DFT results

Compound & Space group & System & Method & Remark & Result \\
\hline
As1 P2 Rb2 & Fmmm & neutral vacant phosphorus site (Va$_{\mathrm{P}}$), 30-atom supercell & DFT-PBEsol & - & total spin moment per cell 1 μB; highest spin magnetic moment among all atomic sites 0.138 μB \\
Bi3 Li12 Sb1 & Imm2 & - & DFT-r2SCAN & - & mixing energy relative to Li$_{3}$Bi and Li$_{3}$Sb in the P63/mmc structure 0.898 meV atom⁻¹ \\
Ba7SrPb2Te10 & Amm2 & - & DFT-HSE06 & doubtful: the cell and its end members may not have kept one structure & mixing energy relative to Sr$_{4}$PbTe$_{5}$ and Ba$_{4}$PbTe$_{5}$ in the I4/mmm structure 5.897 meV atom⁻¹ \\
GaMgBi2 & P4/mmm & - & DFT-HSE06 & - & computed band gap 0.00 eV \\
Au1 Nb1 Zr6 & C2/m & gold-site indium (In$_{\mathrm{Au}}$), 1 in every 4 substituted & DFT-r2SCAN & - & mean density of states in a window of roughly ±0.4 eV centred on E$_{F}$ 1.202 states/eV per atom \\
Fe3 Pt1(0001) surface & P6$_{3}$/mmc & 19.2 Å thick & DFT-r2SCAN & - & mean density of states in a window of roughly ±0.2 eV centred on E$_{F}$ 0.797 states/eV per atom; near-E$_{F}$ spin polarization -65.06 %; highest spin magnetic moment among all atomic sites 3.179 μB \\
Ag1 Se1 Y2 & Cmcm & - & DFT-PBEsol & - & θ$_{D}$ from elastic constants 258.1 K \\
PtSTe & Pm & Bi substituting for Te (site 1 of 4), 1 in 8 & r2SCAN+D3(BJ) & - & lattice parameter a 6.592 angstrom; b 3.790 angstrom; unit-cell parameter c 10.50 angstrom; mean dopant-site bond length (CN = 3) 2.734 angstrom; change in average atomic volume 0.047 % \\
Mg1 N1 Zr3 & Pm$\bar{3}$m & nitrogen-site arsenic (As$_{\mathrm{N}}$), 1 in every 8 substituted & DFT-HSE06 & - & substitution energy E$_{sub}$ 3.82 eV \\
Ni3Ge & I4/mmm & (100) surface, 3.6 Å film & DFT-HSE06 & - & vacuum work function 4.71 eV \\
Al16 Mo1 Ta2 Ti4 W1 & Pm & - & DFT-r2SCAN & - & mean W–neighbor distance (12 nearest neighbors) 2.809 angstrom \\
SrAs2Se2S2 & P1 & - & DFT-r2SCAN & - & atomic volume 28.3 A^3/atom \\